Calculations on the reaction Si2H6(g) + H* → SiH3* + SiH4(g) (exchange with a surface group; the molecule's Si atom gives one of its own H atoms to the leaving group, and takes the surface's) at a surface Si atom on H-covered Si(001)-2×1, strained by +1.5% in its plane (2.44 nm² cell) with ωB97M-V//r²SCAN+rVV10 with a CCSD(T) cluster correction (remark: not checked against measurements) yield a surface reaction barrier from the adsorbed reactant, E_act of 2.04 eV, a ΔE_TS with reactants at infinite separation as reference of 1.55 eV, a ΔE‡_rev (referenced to an intermediate) of 2.10 eV and an overall reaction barrier, maximum energy rise from any state to a subsequent state, including product desorption of 2.04 eV.
Calculations on the reaction O-GaMe2* + H2O + H2O → O-GaMe(OH)* + CH4 + H2O (co-reactant's ligand exchange; following O-H* + GaMe3 → O-GaMe2* + CH4; the grafted Ga is bonded to one O and one OH of the surface) on α-cristobalite SiO2(101) with single silanols (one OH per surface Si) at 4.9 per nm² (1.63 nm² supercell) with ωB97M-V//r²SCAN+rVV10 (remark: r2SCAN+rVV10 missed its lab check on barriers) yield a surface reaction barrier from the adsorbed reactant, E_act of 1.38 eV, a ΔE_TS with reactants at infinite separation as reference of -0.07 eV and an E_a,rev (from adsorbed products) of 1.98 eV.
Calculations on the reaction O-H* + SiH(NMe2)3 → O-SiH(NMe2)2* + HNMe2 (first ligand exchange) on hydroxylated α-Al2O3(0001), with 15.3 bridging OH per nm² (1.37 nm² cell) with RPBE//r²SCAN+rVV10 (remark: r2SCAN+rVV10 missed its lab check on barriers; a more strongly bound state lies off this path) yield a surface reaction barrier from the adsorbed reactant, E_act of 2.13 eV and an overall reaction barrier, maximum energy rise from any state to a subsequent state, including product desorption of 2.51 eV.
With RPBE//r²SCAN+rVV10, we obtain for the etch step (*Ge)GeCl3 → *GeCl + GeCl2(g) (GeCl2 leaving; once the site has reacted with 2 Cl2) on Si0.5Ge0.5(100)-(2×1), with one Cl on each dimer atom (at a site where one Ge atom starts bonded to Cl at 2.17, Cl at 2.17, Cl at 2.18, Ge at 2.57 Å, 1.22 nm² cell) (remark: r2SCAN+rVV10 missed its lab check on barriers; a lower path may exist; includes the strain of a crowded layer; one random arrangement of the alloy) an E_act of -0.01 eV, a reverse activation barrier relative to the adsorbed products of 1.11 eV and an overall activation energy with desorption included, taken as the largest climb from any state to a later one of 0.00 eV.